| crystal | space group | system | method | remark | result |
|---|---|---|---|---|---|
| Cu9YZr2 | R-3m, No. 166 | - | DFT (r2SCAN) | doubtful: the average over energy may be far from the value at the Fermi level itself, and can even change the other way | DOS within ~0.4 eV of EF 0.653 states/eV per atom |
| N3Sc2Zr | - | thin film exposing the (001) face, about 10 Å thick ({110} on the underlying cubic axes), with In for the outermost Sc | DFT (r2SCAN) | - | computed band gap 0.00 eV |
| Mo2TaW | Imm2, No. 44 | - | r²SCAN+SOC | - | computed band gap 0.00 eV |
| ordered Cd0.8Hg0.2Se(11-20) surface | R3m, No. 160 | 4.3 Å film | hybrid DFT (HSE06) | - | conduction band minimum below the vacuum level 3.65 eV |
| Al2CuLiSe4 | I-4, No. 82 | neutral Li vacancy, 64-atom cell, from the pure elements | hybrid DFT (HSE06) | doubtful: it includes the strain energy of another functional's geometry | energy of formation 3.38 eV |
| TaRuCoGa | F-43m | neutral Ga-on-Ru antisite, 32-atom cell | DFT (PBEsol) | - | DOS within ~0.4 eV of EF 0.601 states/eV per atom; spin polarisation in the vicinity of the Fermi level 25.13 %; M_tot per cell 7.197 μB; largest local spin magnetic moment μ_spin 1.010 μB |
| CsLiMgS2 | C2/m, No. 12 | neutral Mg vacancy, 30-atom cell | vdW-DF2 | - | M_tot per cell 2 μB; largest local spin magnetic moment μ_spin 0.285 μB |
| Pd8Pt2Rh(001) surface | C2/m, No. 12 | 11.8 Å film | DFT (PBEsol) | - | electron work function 5.05 eV |
| Ag2Cr2O7 | P-1 | W substituting for Cr (site 1 of 2), 1 in 8 | DFT (r2SCAN) | doubtful: the cells may differ in a second way, such as a distortion that only some of them made, so their differences needn't come from the stated change | volumetric strain based on volume per atom 9.342 % |
| InSbSe | Pm, No. 6 | 2D sheet, 2 layers | r²SCAN+D3(BJ) | - | harmonic mean of the directional hole effective masses 1.645 m_e |
| Hg2SiTe4 | I-42m, No. 121 | - | PET-MAD-S 1.6 (machine-learned potential) | - | bulk modulus 25 GPa |
| F6NaSrV | P312, No. 149 | neutral H interstitial, 27-atom cell | hybrid DFT (HSE06) | doubtful | computed largest Eg near the Fermi energy 2.822 eV |
| CoCr2O4 | I41/amd | Cu substituting for Co, 1 in 4 | DFT (r2SCAN) | - | M_tot per cell 14 μB; largest local spin magnetic moment μ_spin 2.829 μB |
| AsCsH | C2/m, No. 12 | neutral As vacancy, 54-atom cell, from the pure elements | r²SCAN+D3(BJ) | - | energy of formation 2.13 eV |
| Cu2LaO4S2Sb2 | I4/mmm, No. 139 | neutral Sb vacancy, 44-atom cell, from the pure elements | PET-OMat-S (machine-learned potential) | doubtful: it includes the strain energy of another functional's geometry | energy of formation 2.65 eV |
| Al4AsN2P(11-20) surface | P3m1, No. 156 | 7.0 Å film | DFT-LDA | - | computed smallest valence-to-conduction band gap at the same k-point 1.407 eV |
| BaPd3Ge | Imma | - | DFT (r2SCAN) | - | lattice parameter along the a axis 5.774 angstrom; cell parameter along the b axis 9.407 angstrom; c 8.026 angstrom |
| FeNb3Ta2 | Cm, No. 8 | - | DFT (r2SCAN) | - | ρ_calc 11.38 g/cc; mean nearest-neighbour (NN) spacing 2.754 angstrom; lattice parameter along the a axis 10.25 angstrom; cell parameter along the b axis 3.271 angstrom; c 6.387 angstrom; conventional unit cell angle β 108.3 degrees |
| Si4Ti5 | P41212, No. 92 | Sb incorporated on the Si sublattice (site 2 of 2), 1 in 16 | r²SCAN+D3(BJ)-ATM+SOC | - | DOS within ~0.4 eV of EF 0.574 states/eV per atom |
| PbZrO3 (lead(II) zirconate) | Imma, No. 74 | neutral O vacancy (site 1 of 2), 30-atom cell, from the pure elements | DFT (r2SCAN) | doubtful: the cells may differ in a second way, such as a distortion that only some of them made, so their differences needn't come from the stated change | energy of formation 5.34 eV |
| Ge3LaOs(100) surface | I4mm, No. 107 | 17.7 Å film | r²SCAN+D3(BJ) | - | specific surface energy 1.47 J/m² |
| AlS4SrV | P4/nbm, No. 125 | - | DFT (PBEsol) | - | formation energy -1.26 eV atom⁻¹ |
| Al5N4P | Imm2, No. 44 | - | PET-OMat-S (machine-learned potential) | - | mean atomic volume 12.1 Å^3/atom |
| Ir2MnNi6(001) surface | P-1, No. 2 | 5.4 Å film | DFT (PBEsol) | not the ground state | specific surface energy 2.76 J/m² |
| La3Pt2Si4 | C2/m, No. 12 | neutral Si self-interstitial, 27-atom cell, from the pure elements | hybrid DFT (HSE06) | doubtful: it includes the strain energy of another functional's geometry | energy of formation 1.49 eV |
| Ag2GeIn2O6 | C2/m, No. 12 | F incorporated on the O sublattice (4-fold site), 1 in 18 | hybrid DFT (HSE06) | doubtful: it includes the strain energy of another functional's geometry | substitutional energy -0.03 eV |
| S4SbV | C2/m, No. 12 | 2D sheet, 1 layer | r²SCAN+rVV10 | doubtful: it includes the strain energy of another functional's geometry | formation energy -0.64 eV atom⁻¹ |
| BaGa5(11-20) surface | P6/mmm, No. 191 | 9.1 Å film | r²SCAN+SOC | doubtful | DOS within ~0.2 eV of EF 0.419 states/eV per atom |
| ordered MgS0.8Se0.2(100) surface | I4/mmm, No. 139 | 3.7 Å film | hybrid DFT (HSE06) | - | ionisation energy 5.68 eV |
| Ba4Ca2Sr3(010) surface | C2/m, No. 12 | 13.3 Å film | optB88-vdW | doubtful: it includes the strain energy of another functional's geometry | specific surface energy 0.40 J/m² |
| Pt2Ta | Immm, No. 71 | neutral Pt vacancy, 27-atom cell, Ta-rich | DFT (r2SCAN) | - | energy of formation 1.29 eV |
| AsS2Y3(10-10) surface | P-3m1, No. 164 | 10.2 Å film | hybrid DFT (HSE06) | doubtful: it includes the strain energy of another functional's geometry | specific surface energy 1.16 J/m² |